| formula | symmetry | case | functional | remark | result |
|---|---|---|---|---|---|
| hexagonal SrHOCl(11-20) | P63mc | slab thickness = 4.1 Å | HSE06 hybrid DFT | - | EA 1.60 eV |
| Ca3Pd2 | P4/mbm | - | r2SCAN+D3(BJ)-ATM | - | density of electronic states g(E) within roughly 0.4 eV on either side of the Fermi level 0.417 states/eV per atom |
| Ru2PtGa3 | P4/mmm | neutral Ga vacancy (next to 6 Ga, 4 Pt and 4 Ru), 24-atom cell | r2SCAN meta-GGA | - | density of electronic states g(E) within roughly 0.4 eV on either side of the Fermi level 0.631 states/eV per atom |
| tetragonal SrCa2Al intermetallic | P4/mmm | (110) face, slab thickness = 8.0 Å | r2SCAN meta-GGA | - | average nearest-neighbour interatomic distance 3.433 Å; geometric slab thickness excluding atomic radii 6.174 Å; minimum atomic pair distance r_min 3.202 Å |
| TaNbNi | Fddd | (100) surface, 3.8 Å film | HSE06 hybrid DFT | doubtful: the average over energy may be far from the value at the Fermi level itself, and can even change the other way | density of electronic states g(E) within roughly 0.2 eV on either side of the Fermi level 0.714 states/eV per atom |
| cubic potassium barium antimonide KBaSb(110) | F-43m | slab thickness = 11.5 Å | LAK | - | ionization potential 3.16 eV |
| tetragonal tantalum aluminum silicide Ta4AlSi(100) | I422 | slab thickness = 12.4 Å | DFT-LDA | - | work function φ 3.79 eV |
| La2IrIn8 | Cmmm | Zr substituting for La, 1 in 6 | r2SCAN meta-GGA | - | a-axis length 6.632 Å; unit cell dimension b 6.666 Å; c lattice constant 12.28 Å; average nearest-neighbor distance at the 13-coordinate dopant site 3.275 Å; atomic volume change ΔΩ/Ω_0 -2.239 % |
| tetragonal zirconium germanide Zr2Ge | I4/mcm | - | PET-MAD-S 1.6 (machine-learned potential) | without LO-TO splitting | highest-frequency Γ mode without LO–TO splitting 240 1/cm |
| K2VFCl4 | P4/mmm | neutral F vacancy, 32-atom cell | DFT (PBEsol) | - | density of electronic states g(E) within roughly 0.4 eV on either side of the Fermi level 0.367 states/eV per atom; spin polarisation of the electronic states near the Fermi level 100 %; net spin magnetic moment per cell 9 μ_B; highest spin moment of any atom 1.709 μ_B |
| triclinic Ti2Hf2Te3S3Se2 | P1 | - | DFT-LDA | doubtful: it includes the strain energy of another functional's geometry | ΔE_mix vs. Cm HfTiS3Se and Cm HfTiTe3Se 9.104 meV per atom |
| rhombohedral Ca2Rh3Ni intermetallic | R-3m | neutral hydrogen interstitial defect (H_i), supercell size: 24 atoms, reference: pure elements | vdW-DF | doubtful: it includes the strain energy of another functional's geometry | energy of formation 0.08 eV |
| monoclinic Sb4As2Se3 | C2/m | - | HSE06 hybrid DFT | - | calculated energy band gap 0.00 eV |
| monoclinic cadmium zinc telluride Cd2ZnTe3(010) | Cc | slab thickness = 13.5 Å | r2SCAN meta-GGA | - | EA 3.74 eV |
| triclinic strontium silver bismuth fluoride SrAg2BiF8 | P-1 | neutral fluorine vacancy (V_F) (next to 1 Ag, 1 Bi and 1 Sr), supercell size: 36 atoms, reference: pure elements | r2SCAN+SOC | doubtful: it includes the strain energy of another functional's geometry | energy of formation 1.90 eV |
| monoclinic CoCaAsO4F | C2/c | neutral calcium on the cobalt site (Ca_Co), calculated in a cell of 32 atoms | r2SCAN meta-GGA | - | net spin magnetic moment per cell 9 μ_B; highest spin moment of any atom 2.636 μ_B |
| tetragonal BaSr4Ca4 intermetallic | I4/mmm | neutral barium on the strontium site (Ba_Sr), calculated in a cell of 27 atoms | MS-B86bl | - | density of electronic states g(E) within roughly 0.4 eV on either side of the Fermi level 1.200 states/eV per atom |
| CoN | F-43m | - | PET-OMat-S (machine-learned potential) | - | volume per atom 9.6 Å3/atom |
| orthorhombic potassium sodium aluminum phosphide K2NaAlP2 | Ibam | barium replacing potassium (Ba_K), 1 out of 8 | DFT-LDA | doubtful | net spin magnetic moment per cell 0.001 μ_B; highest spin moment of any atom 0.000 μ_B |
| tetragonal magnesium mercury selenide MgHg4Se5(100) | I-4m2 | slab thickness = 8.7 Å | PET-MAD-S 1.6+D3(BJ) (machine-learned potential) | - | E_surf 0.37 J m⁻² |
| tetragonal strontium chromium arsenide SrCr2As2 | I4/mmm | neutral chromium vacancy (V_Cr), calculated in a cell of 25 atoms | HSE06 hybrid DFT | not the ground state | density of electronic states g(E) within roughly 0.4 eV on either side of the Fermi level 0.309 states/eV per atom; spin polarisation of the electronic states near the Fermi level 41.12 %; net spin magnetic moment per cell 31.18 μ_B; highest spin moment of any atom 3.401 μ_B |
| In6AlP7 | R3m | Pb substituting for In (site 2 of 6), 1 in 18 | r2SCAN+rVV10 | doubtful | net spin magnetic moment per cell 0.248 μ_B; highest spin moment of any atom 0.037 μ_B |
| FePd8 | I4/mmm | (100) surface, 8.2 Å film | r2SCAN+rVV10 | - | density of electronic states g(E) within roughly 0.2 eV on either side of the Fermi level 0.903 states/eV per atom; spin polarisation of the electronic states near the Fermi level -50.72 %; highest spin moment of any atom 3.634 μ_B |
| cubic V4PS8 | F-43m | chromium replacing vanadium (Cr_V), 1 out of 8 | PET-OMat-S (machine-learned potential) | - | ΔE_sub 0.52 eV |